Simulation summary

[PET-OMat-S (machine-learned potential)] Cd4S3Te in P-4m2: volume per atom = 28 Å^3/atom
[PET-OMat-S (machine-learned potential)] Ti3RuPt2Fe3Al3 in Imm2: transverse elastic wave velocity in the polycrystal = 3.250 km s⁻¹, Debye temperature from elastic constants = 452.9 K
[B1WC] LiVCoAl in F-43m, +1.2% biaxial strain in the (001) plane: volume per atom = 12 Å^3/atom
[r2SCAN] Cu4SnPbSe6 in Cm: formation energy per atom = -0.3 eV atom⁻¹
[rVV10] V2Se5 in P21/m: lowest ω_opt(Γ) (< 0 if imaginary) = -68.58 cm^-1
[r2SCAN+D3(BJ)-ATM] Ba2SrTiSn2O9 in P-3m1: formation energy per atom = -2.8 eV atom⁻¹
[rVV10] WMo2Se2Te4 in P-6m2: calculated band gap = 0.5 eV
[r2SCAN] Cs3RbAuBr3 in Amm2: calculated band gap = 3.7 eV